Relaxed structures from a DFT study of AlI3 adsorbed on Al-terminated θ-CuAl2(001) precovered with 8.2 Cl per nm²

They can include metastable forms and reference structures, such as a clean host or a free molecule. Learned potentials proposed many of the starting structures, and made any amorphous part.

A slab (Al65Cl12Cu24I3), relaxed in rev-vdW-DF2 with the first 48 atoms held:
104
Lattice="12.0884 0 0 0 12.0884 0 0 0 27.5" pbc="T T F"
Al 3.979 0.957 6
Al 10.023 0.957 6
Al 0.957 2.065 6
Al 7.001 2.065 6
Al 5.088 3.979 6
Al 11.132 3.979 6
Al 2.065 5.088 6
Al 8.11 5.088 6
Al 3.979 7.001 6
Al 10.023 7.001 6
Al 0.957 8.11 6
Al 7.001 8.11 6
Al 5.088 10.023 6
Al 11.132 10.023 6
Al 2.065 11.132 6
Al 8.11 11.132 6
Cu 0 0 7.218
Cu 6.044 0 7.218
Cu 3.022 3.022 7.218
Cu 9.066 3.022 7.218
Cu 0 6.044 7.218
Cu 6.044 6.044 7.218
Cu 3.022 9.066 7.218
Cu 9.066 9.066 7.218
Al 2.065 0.957 8.435
Al 8.11 0.957 8.435
Al 5.088 2.065 8.435
Al 11.132 2.065 8.435
Al 0.957 3.979 8.435
Al 7.001 3.979 8.435
Al 3.979 5.088 8.435
Al 10.023 5.088 8.435
Al 2.065 7.001 8.435
Al 8.11 7.001 8.435
Al 5.088 8.11 8.435
Al 11.132 8.11 8.435
Al 0.957 10.023 8.435
Al 7.001 10.023 8.435
Al 3.979 11.132 8.435
Al 10.023 11.132 8.435
Cu 0 0 9.653
Cu 6.044 0 9.653
Cu 3.022 3.022 9.653
Cu 9.066 3.022 9.653
Cu 0 6.044 9.653
Cu 6.044 6.044 9.653
Cu 3.022 9.066 9.653
Cu 9.066 9.066 9.653
Al 11.189 9.957 10.672
Al 0.912 2.033 10.793
Al 6.991 2.087 10.769
Al 5.069 3.981 10.844
Al 3.949 7.006 10.79
Al 9.974 6.973 10.775
Al 0.983 8.086 10.842
Al 3.981 0.945 10.897
Al 11.106 3.96 10.902
Al 2.04 5.098 10.865
Al 8.07 5.085 10.884
Al 6.986 8.114 10.861
Al 5.115 10.043 10.858
Al 2.095 11.118 10.911
Al 8.14 11.145 10.885
Al 10.055 0.968 11.004
Cu 2.909 2.998 12.069
Cu 12.002 6.05 12.078
Cu 5.947 6.094 12.12
Cu 9.042 9.037 12.059
Cu 0.032 11.996 12.102
Cu 6.132 0.061 12.177
Cu 9.01 3.027 12.17
Cu 3.055 9.08 12.234
Al 5.02 2.299 13.18
Al 9.951 5.195 13.232
Al 8.025 7.001 13.239
Al 10.402 10.682 13.181
Al 0.929 4.084 13.252
Al 3.927 4.942 13.259
Al 1.92 6.843 13.27
Al 10.969 7.94 13.342
Al 0.899 9.826 13.273
Al 4.205 11.021 13.324
Al 7.024 4.238 13.383
Al 1.382 1.414 13.459
Al 7.576 1.57 13.562
Al 4.522 7.565 13.558
Al 7.378 10.371 13.609
Al 10.903 2.412 13.657
Cl 3.041 0.49 14.74
Cl 7.347 8.391 14.924
Cl 9.171 11.179 15.006
Cl 4.32 3.645 15.151
Cl 10.386 4.077 15.249
Cl 1.408 5.376 15.171
Cl 5.533 10.793 15.195
Cl 11.895 1.167 15.351
Cl 7.291 5.176 15.365
Cl 1.522 9.88 15.65
Cl 7.522 1.707 15.719
Cl 4.275 7.482 15.696
I 10.596 7.595 16.109
Al 0.281 9.097 17.374
I 11.168 10.987 18.465
I 1.724 7.609 18.743

A slab (Al65Cl12Cu24I3), relaxed in rev-vdW-DF2 with the first 48 atoms held:
104
Lattice="12.0884 0 0 0 12.0884 0 0 0 27.5" pbc="T T F"
Al 3.979 0.957 6
Al 10.023 0.957 6
Al 0.957 2.065 6
Al 7.001 2.065 6
Al 5.088 3.979 6
Al 11.132 3.979 6
Al 2.065 5.088 6
Al 8.11 5.088 6
Al 3.979 7.001 6
Al 10.023 7.001 6
Al 0.957 8.11 6
Al 7.001 8.11 6
Al 5.088 10.023 6
Al 11.132 10.023 6
Al 2.065 11.132 6
Al 8.11 11.132 6
Cu 0 0 7.218
Cu 6.044 0 7.218
Cu 3.022 3.022 7.218
Cu 9.066 3.022 7.218
Cu 0 6.044 7.218
Cu 6.044 6.044 7.218
Cu 3.022 9.066 7.218
Cu 9.066 9.066 7.218
Al 2.065 0.957 8.435
Al 8.11 0.957 8.435
Al 5.088 2.065 8.435
Al 11.132 2.065 8.435
Al 0.957 3.979 8.435
Al 7.001 3.979 8.435
Al 3.979 5.088 8.435
Al 10.023 5.088 8.435
Al 2.065 7.001 8.435
Al 8.11 7.001 8.435
Al 5.088 8.11 8.435
Al 11.132 8.11 8.435
Al 0.957 10.023 8.435
Al 7.001 10.023 8.435
Al 3.979 11.132 8.435
Al 10.023 11.132 8.435
Cu 0 0 9.653
Cu 6.044 0 9.653
Cu 3.022 3.022 9.653
Cu 9.066 3.022 9.653
Cu 0 6.044 9.653
Cu 6.044 6.044 9.653
Cu 3.022 9.066 9.653
Cu 9.066 9.066 9.653
Al 2.164 5.177 10.739
Al 3.963 0.926 10.799
Al 10.012 0.954 10.827
Al 6.993 2.06 10.838
Al 5.132 3.957 10.795
Al 9.988 6.955 10.791
Al 6.973 8.096 10.832
Al 0.916 8.176 10.831
Al 5.074 10.005 10.821
Al 0.94 2.06 10.879
Al 11.109 3.993 10.924
Al 8.102 5.053 10.855
Al 4.026 7.047 10.906
Al 11.085 10.036 10.906
Al 2.032 11.137 10.884
Al 8.086 11.114 10.882
Cu 3.134 2.951 12.12
Cu 6.067 6.019 12.113
Cu 0.006 6.115 12.103
Cu 9.027 9 12.074
Cu 3.007 9.096 12.132
Cu 5.985 12.062 12.077
Cu 12.034 12.075 12.147
Cu 9.074 3.028 12.161
Al 1.053 4.021 12.896
Al 7.988 0.985 13.155
Al 6.928 9.952 13.169
Al 2.074 0.851 13.273
Al 4.31 4.761 13.311
Al 8.018 7.104 13.344
Al 1.876 7.233 13.291
Al 5.02 8.013 13.307
Al 9.821 11.049 13.297
Al 10.774 7.809 13.423
Al 4.143 10.964 13.378
Al 10.731 1.639 13.521
Al 10.082 5.106 13.482
Al 4.703 1.587 13.64
Al 7.449 4.386 13.598
Al 1.199 10.282 13.592
Cl 2.617 5.513 14.738
Cl 0.173 3.162 14.766
Cl 10.998 9.716 14.865
Cl 6.731 1.627 14.965
Cl 7.971 10.717 15.038
Cl 5.672 4.564 15.16
Cl 1.687 8.511 15.203
Cl 11.057 6.503 15.326
Cl 1.313 11.835 15.297
Cl 8.916 4.127 15.387
Cl 10.188 0.93 15.544
Cl 3.57 2.033 15.515
Al 5.059 7.993 15.887
I 7.677 7.473 16.148
I 4.614 10.631 16.145
I 4.028 6.954 17.946

A slab (Al65Cl12Cu24I3), relaxed in rev-vdW-DF2 with the first 48 atoms held:
104
Lattice="12.0884 0 0 0 12.0884 0 0 0 27.5" pbc="T T F"
Al 3.979 0.957 6
Al 10.023 0.957 6
Al 0.957 2.065 6
Al 7.001 2.065 6
Al 5.088 3.979 6
Al 11.132 3.979 6
Al 2.065 5.088 6
Al 8.11 5.088 6
Al 3.979 7.001 6
Al 10.023 7.001 6
Al 0.957 8.11 6
Al 7.001 8.11 6
Al 5.088 10.023 6
Al 11.132 10.023 6
Al 2.065 11.132 6
Al 8.11 11.132 6
Cu 0 0 7.218
Cu 6.044 0 7.218
Cu 3.022 3.022 7.218
Cu 9.066 3.022 7.218
Cu 0 6.044 7.218
Cu 6.044 6.044 7.218
Cu 3.022 9.066 7.218
Cu 9.066 9.066 7.218
Al 2.065 0.957 8.435
Al 8.11 0.957 8.435
Al 5.088 2.065 8.435
Al 11.132 2.065 8.435
Al 0.957 3.979 8.435
Al 7.001 3.979 8.435
Al 3.979 5.088 8.435
Al 10.023 5.088 8.435
Al 2.065 7.001 8.435
Al 8.11 7.001 8.435
Al 5.088 8.11 8.435
Al 11.132 8.11 8.435
Al 0.957 10.023 8.435
Al 7.001 10.023 8.435
Al 3.979 11.132 8.435
Al 10.023 11.132 8.435
Cu 0 0 9.653
Cu 6.044 0 9.653
Cu 3.022 3.022 9.653
Cu 9.066 3.022 9.653
Cu 0 6.044 9.653
Cu 6.044 6.044 9.653
Cu 3.022 9.066 9.653
Cu 9.066 9.066 9.653
Al 11.2 9.961 10.667
Al 6.98 2.075 10.771
Al 5.085 3.998 10.846
Al 2.06 5.117 10.786
Al 0.979 8.081 10.844
Al 7.032 8.154 10.79
Al 2.095 11.186 10.777
Al 10.011 0.924 10.885
Al 3.983 1 10.883
Al 0.959 2.075 10.875
Al 11.118 3.947 10.853
Al 8.12 5.084 10.897
Al 3.965 7.026 10.863
Al 10.038 6.966 10.902
Al 5.105 10.05 10.899
Al 8.098 11.094 11.007
Cu 0.038 0.025 12.065
Cu 2.969 3.125 12.122
Cu 6.066 6.162 12.069
Cu 9.156 9.021 12.097
Cu 3.014 9.156 12.073
Cu 6.046 0.055 12.175
Cu 9.01 2.931 12.174
Cu 12.078 6.014 12.239
Al 6.773 4.05 13.178
Al 10.457 10.749 13.157
Al 3.856 11.224 13.21
Al 2.07 1.079 13.297
Al 10.133 4.867 13.303
Al 4.128 5.147 13.261
Al 2.21 7.157 13.278
Al 4.972 8.138 13.25
Al 11.294 8.146 13.302
Al 1.092 10.14 13.304
Al 4.848 2.057 13.362
Al 7.639 7.705 13.466
Al 7.511 1.491 13.565
Al 10.809 1.672 13.614
Al 1.513 4.553 13.56
Al 6.609 10.269 13.7
Cl 8.569 6.022 14.731
Cl 0.652 1.588 15.01
Cl 9.918 11.964 14.971
Cl 10.407 3.54 15.17
Cl 5.422 4.758 15.152
Cl 3.659 7.669 15.166
Cl 3.876 1.782 15.332
Cl 4.932 10.776 15.257
Cl 7.861 9.278 15.382
Cl 1.562 10.537 15.645
Cl 7.356 1.583 15.722
Cl 1.624 4.7 15.704
I 11.279 7.621 16.113
Al 0.559 9.478 17.389
I 11.102 11.088 18.496
I 2.325 8.379 18.748

A slab (Al65Cl12Cu24I3), relaxed in rev-vdW-DF2 with the first 48 atoms held:
104
Lattice="12.0884 0 0 0 12.0884 0 0 0 27.5" pbc="T T F"
Al 3.979 0.957 6
Al 10.023 0.957 6
Al 0.957 2.065 6
Al 7.001 2.065 6
Al 5.088 3.979 6
Al 11.132 3.979 6
Al 2.065 5.088 6
Al 8.11 5.088 6
Al 3.979 7.001 6
Al 10.023 7.001 6
Al 0.957 8.11 6
Al 7.001 8.11 6
Al 5.088 10.023 6
Al 11.132 10.023 6
Al 2.065 11.132 6
Al 8.11 11.132 6
Cu 0 0 7.218
Cu 6.044 0 7.218
Cu 3.022 3.022 7.218
Cu 9.066 3.022 7.218
Cu 0 6.044 7.218
Cu 6.044 6.044 7.218
Cu 3.022 9.066 7.218
Cu 9.066 9.066 7.218
Al 2.065 0.957 8.435
Al 8.11 0.957 8.435
Al 5.088 2.065 8.435
Al 11.132 2.065 8.435
Al 0.957 3.979 8.435
Al 7.001 3.979 8.435
Al 3.979 5.088 8.435
Al 10.023 5.088 8.435
Al 2.065 7.001 8.435
Al 8.11 7.001 8.435
Al 5.088 8.11 8.435
Al 11.132 8.11 8.435
Al 0.957 10.023 8.435
Al 7.001 10.023 8.435
Al 3.979 11.132 8.435
Al 10.023 11.132 8.435
Cu 0 0 9.653
Cu 6.044 0 9.653
Cu 3.022 3.022 9.653
Cu 9.066 3.022 9.653
Cu 0 6.044 9.653
Cu 6.044 6.044 9.653
Cu 3.022 9.066 9.653
Cu 9.066 9.066 9.653
Al 11.191 9.937 10.732
Al 6.992 2.117 10.821
Al 5.061 4.011 10.825
Al 11.114 3.975 10.841
Al 2.076 5.084 10.838
Al 3.974 7.007 10.836
Al 10.002 6.951 10.787
Al 6.96 8.137 10.794
Al 2.108 11.139 10.82
Al 3.981 0.968 10.898
Al 0.941 2.061 10.878
Al 8.09 5.088 10.867
Al 0.994 8.072 10.911
Al 5.073 10.076 10.899
Al 8.124 11.149 10.918
Al 10.048 0.989 10.978
Cu 6.065 0.105 12.128
Cu 2.985 3.015 12.086
Cu 0.027 6.014 12.109
Cu 6.035 6.118 12.075
Cu 8.98 8.952 12.116
Cu 0.061 12.028 12.093
Cu 9.063 3.071 12.168
Cu 3.036 9.072 12.152
Al 10.176 10.911 13.035
Al 2.121 6.942 13.223
Al 5.022 2.176 13.326
Al 6.96 4.108 13.25
Al 4.148 4.93 13.295
Al 10.83 7.781 13.289
Al 6.814 10.024 13.268
Al 2.161 1.036 13.418
Al 7.807 1.315 13.447
Al 1.157 4.065 13.383
Al 4.91 7.965 13.387
Al 11.346 1.987 13.459
Al 1.362 10.34 13.466
Al 4.085 11.106 13.47
Al 10.538 4.572 13.595
Al 7.603 7.406 13.672
Cl 11.401 9.613 14.726
Cl 9.166 11.959 14.763
Cl 7.514 5.388 15.064
Cl 10.455 6.391 15.077
Cl 0.535 1.041 15.202
Cl 3.831 1.579 15.201
Cl 1.427 7.491 15.2
Cl 5.68 10.862 15.195
Cl 7.048 2.067 15.403
Cl 10.242 3.171 15.4
Cl 2.433 10.537 15.438
Cl 8.095 8.638 15.478
Al 4.148 4.921 15.899
I 4.717 7.54 16.148
I 1.571 4.247 16.175
I 5.205 3.989 17.99

A slab (Al65Cl12Cu24I3), relaxed in rev-vdW-DF2 with the first 48 atoms held:
104
Lattice="12.0884 0 0 0 12.0884 0 0 0 27.5" pbc="T T F"
Al 3.979 0.957 6
Al 10.023 0.957 6
Al 0.957 2.065 6
Al 7.001 2.065 6
Al 5.088 3.979 6
Al 11.132 3.979 6
Al 2.065 5.088 6
Al 8.11 5.088 6
Al 3.979 7.001 6
Al 10.023 7.001 6
Al 0.957 8.11 6
Al 7.001 8.11 6
Al 5.088 10.023 6
Al 11.132 10.023 6
Al 2.065 11.132 6
Al 8.11 11.132 6
Cu 0 0 7.218
Cu 6.044 0 7.218
Cu 3.022 3.022 7.218
Cu 9.066 3.022 7.218
Cu 0 6.044 7.218
Cu 6.044 6.044 7.218
Cu 3.022 9.066 7.218
Cu 9.066 9.066 7.218
Al 2.065 0.957 8.435
Al 8.11 0.957 8.435
Al 5.088 2.065 8.435
Al 11.132 2.065 8.435
Al 0.957 3.979 8.435
Al 7.001 3.979 8.435
Al 3.979 5.088 8.435
Al 10.023 5.088 8.435
Al 2.065 7.001 8.435
Al 8.11 7.001 8.435
Al 5.088 8.11 8.435
Al 11.132 8.11 8.435
Al 0.957 10.023 8.435
Al 7.001 10.023 8.435
Al 3.979 11.132 8.435
Al 10.023 11.132 8.435
Cu 0 0 9.653
Cu 6.044 0 9.653
Cu 3.022 3.022 9.653
Cu 9.066 3.022 9.653
Cu 0 6.044 9.653
Cu 6.044 6.044 9.653
Cu 3.022 9.066 9.653
Cu 9.066 9.066 9.653
Al 5.129 3.924 10.679
Al 9.993 0.966 10.847
Al 0.964 2.098 10.784
Al 7.007 2.054 10.839
Al 8.137 5.126 10.809
Al 5.079 10.027 10.793
Al 8.1 11.148 10.849
Al 3.97 0.913 10.892
Al 11.134 4.013 10.897
Al 3.954 6.941 10.884
Al 10.042 7.017 10.887
Al 0.988 8.107 10.85
Al 7.032 8.099 10.889
Al 11.159 10.017 10.851
Al 2.061 11.11 10.891
Al 2.047 5.027 10.981
Cu 12.075 0.073 12.07
Cu 3.058 2.95 12.105
Cu 9.027 3.099 12.069
Cu 6.117 6.02 12.065
Cu 9.059 9.106 12.108
Cu 6.03 0.024 12.207
Cu 0.057 6.094 12.2
Cu 3.052 9.022 12.207
Al 4.373 4.737 13.146
Al 5.327 8.137 13.122
Al 8.196 1.028 13.23
Al 10.957 2.037 13.237
Al 9.917 5.139 13.246
Al 5.168 2.082 13.302
Al 11.028 8.103 13.313
Al 0.823 10.096 13.275
Al 10.103 11.084 13.286
Al 1.595 1.507 13.435
Al 7.113 4.08 13.396
Al 7.218 10.219 13.384
Al 8.188 7.137 13.539
Al 4.42 10.694 13.512
Al 0.598 4.098 13.615
Al 1.752 7.376 13.59
Cl 2.466 11.824 14.609
Cl 3.374 5.798 14.823
Cl 9.618 1.594 15.13
Cl 6.518 7.525 15.128
Cl 11.085 4.72 15.247
Cl 11.39 10.811 15.172
Cl 9.877 7.785 15.272
Cl 1.658 2.843 15.373
Cl 7.905 10.764 15.402
Cl 7.624 4.426 15.496
Cl 1.349 8.088 15.627
Cl 4.591 10.045 15.873
I 5.286 1.751 16.111
Al 4.555 11.666 17.47
I 2.237 11.926 18.357
I 6.399 11.167 19.061

A slab (Al65Cl12Cu24I3), relaxed in rev-vdW-DF2 with the first 48 atoms held:
104
Lattice="12.0884 0 0 0 12.0884 0 0 0 27.5" pbc="T T F"
Al 3.979 0.957 6
Al 10.023 0.957 6
Al 0.957 2.065 6
Al 7.001 2.065 6
Al 5.088 3.979 6
Al 11.132 3.979 6
Al 2.065 5.088 6
Al 8.11 5.088 6
Al 3.979 7.001 6
Al 10.023 7.001 6
Al 0.957 8.11 6
Al 7.001 8.11 6
Al 5.088 10.023 6
Al 11.132 10.023 6
Al 2.065 11.132 6
Al 8.11 11.132 6
Cu 0 0 7.218
Cu 6.044 0 7.218
Cu 3.022 3.022 7.218
Cu 9.066 3.022 7.218
Cu 0 6.044 7.218
Cu 6.044 6.044 7.218
Cu 3.022 9.066 7.218
Cu 9.066 9.066 7.218
Al 2.065 0.957 8.435
Al 8.11 0.957 8.435
Al 5.088 2.065 8.435
Al 11.132 2.065 8.435
Al 0.957 3.979 8.435
Al 7.001 3.979 8.435
Al 3.979 5.088 8.435
Al 10.023 5.088 8.435
Al 2.065 7.001 8.435
Al 8.11 7.001 8.435
Al 5.088 8.11 8.435
Al 11.132 8.11 8.435
Al 0.957 10.023 8.435
Al 7.001 10.023 8.435
Al 3.979 11.132 8.435
Al 10.023 11.132 8.435
Cu 0 0 9.653
Cu 6.044 0 9.653
Cu 3.022 3.022 9.653
Cu 9.066 3.022 9.653
Cu 0 6.044 9.653
Cu 6.044 6.044 9.653
Cu 3.022 9.066 9.653
Cu 9.066 9.066 9.653
Al 11.196 3.912 10.71
Al 11.179 9.976 10.684
Al 9.922 0.838 10.766
Al 6.959 2.085 10.794
Al 2.097 5.132 10.812
Al 7 8.164 10.828
Al 2.099 11.174 10.783
Al 4.002 0.992 10.885
Al 0.998 2.073 10.853
Al 5.069 4.02 10.873
Al 8.095 5.096 10.872
Al 3.978 7.034 10.87
Al 10.038 6.983 10.882
Al 0.99 8.061 10.925
Al 5.085 10.051 10.883
Al 8.077 11.052 10.965
Cu 0.074 0.077 12.09
Cu 6.116 0.055 12.149
Cu 8.922 2.985 12.139
Cu 2.98 3.141 12.121
Cu 0.077 5.985 12.146
Cu 6.084 6.147 12.113
Cu 2.951 9.127 12.129
Cu 9.094 9.018 12.152
Al 11.027 2.078 12.895
Al 10.067 5.025 12.921
Al 2.239 0.995 13.18
Al 6.757 3.988 13.213
Al 4.954 8.111 13.241
Al 11.337 8.213 13.154
Al 10.485 10.777 13.187
Al 4.059 11.097 13.247
Al 4.938 2.017 13.314
Al 4.057 5.16 13.297
Al 6.817 10.04 13.418
Al 1.144 10.334 13.384
Al 7.813 7.349 13.475
Al 7.783 1.289 13.562
Al 1.347 4.361 13.587
Al 2.162 7.16 13.578
Cl 11.842 2.764 14.829
Cl 9.146 5.792 14.828
Cl 9.354 11.871 14.773
Cl 5.476 4.762 15.138
Cl 0.419 7.636 15.129
Cl 3.575 1.681 15.166
Cl 5.257 10.865 15.201
Cl 3.866 7.782 15.256
Cl 7.565 8.557 15.384
Cl 7.292 1.986 15.584
Cl 2.041 4.786 15.629
Cl 1.622 10.878 15.568
I 10.483 9.625 17.492
Al 0.686 10.629 17.805
I 0.712 0.971 18.419
I 2.403 9.104 18.789

A slab (Al64Cl12Cu24), relaxed in rev-vdW-DF2 with the first 48 atoms held:
100
Lattice="12.0884 0 0 0 12.0884 0 0 0 27.5" pbc="T T F"
Al 3.979 0.957 6
Al 10.023 0.957 6
Al 0.957 2.065 6
Al 7.001 2.065 6
Al 5.088 3.979 6
Al 11.132 3.979 6
Al 2.065 5.088 6
Al 8.11 5.088 6
Al 3.979 7.001 6
Al 10.023 7.001 6
Al 0.957 8.11 6
Al 7.001 8.11 6
Al 5.088 10.023 6
Al 11.132 10.023 6
Al 2.065 11.132 6
Al 8.11 11.132 6
Cu 0 0 7.218
Cu 6.044 0 7.218
Cu 3.022 3.022 7.218
Cu 9.066 3.022 7.218
Cu 0 6.044 7.218
Cu 6.044 6.044 7.218
Cu 3.022 9.066 7.218
Cu 9.066 9.066 7.218
Al 2.065 0.957 8.435
Al 8.11 0.957 8.435
Al 5.088 2.065 8.435
Al 11.132 2.065 8.435
Al 0.957 3.979 8.435
Al 7.001 3.979 8.435
Al 3.979 5.088 8.435
Al 10.023 5.088 8.435
Al 2.065 7.001 8.435
Al 8.11 7.001 8.435
Al 5.088 8.11 8.435
Al 11.132 8.11 8.435
Al 0.957 10.023 8.435
Al 7.001 10.023 8.435
Al 3.979 11.132 8.435
Al 10.023 11.132 8.435
Cu 0 0 9.653
Cu 6.044 0 9.653
Cu 3.022 3.022 9.653
Cu 9.066 3.022 9.653
Cu 0 6.044 9.653
Cu 6.044 6.044 9.653
Cu 3.022 9.066 9.653
Cu 9.066 9.066 9.653
Al 11.201 9.963 10.664
Al 6.976 2.077 10.77
Al 2.07 5.121 10.786
Al 1.005 8.079 10.808
Al 7.02 8.164 10.778
Al 2.095 11.188 10.804
Al 10.023 0.941 10.907
Al 3.981 1.004 10.882
Al 0.96 2.075 10.878
Al 11.115 3.945 10.857
Al 5.086 4.003 10.854
Al 8.12 5.081 10.904
Al 3.985 7.032 10.879
Al 10.013 6.96 10.861
Al 5.092 10.06 10.912
Al 8.096 11.123 10.986
Cu 0.035 0.017 12.076
Cu 2.966 3.126 12.132
Cu 6.101 6.168 12.088
Cu 9.111 9.064 12.063
Cu 3.006 9.16 12.087
Cu 6.03 0.047 12.172
Cu 9.006 2.941 12.189
Cu 0.005 5.989 12.209
Al 11.347 8.229 12.988
Al 6.782 4.019 13.165
Al 10.427 10.762 13.166
Al 3.856 11.223 13.247
Al 2.061 1.066 13.289
Al 10.158 4.875 13.322
Al 4.153 5.143 13.276
Al 2.224 7.165 13.291
Al 4.991 8.145 13.267
Al 4.838 2.041 13.377
Al 1.137 10.198 13.437
Al 7.512 1.454 13.55
Al 7.681 7.697 13.459
Al 1.523 4.573 13.574
Al 10.84 1.65 13.655
Al 6.62 10.267 13.705
Cl 8.938 6.269 14.786
Cl 0.702 1.621 15.026
Cl 9.992 11.95 15.028
Cl 5.596 4.786 15.139
Cl 10.361 3.481 15.168
Cl 3.707 7.641 15.178
Cl 4.914 10.78 15.267
Cl 3.925 1.853 15.372
Cl 7.879 9.333 15.392
Cl 1.357 10.321 15.59
Cl 7.361 1.504 15.705
Cl 1.46 4.843 15.714
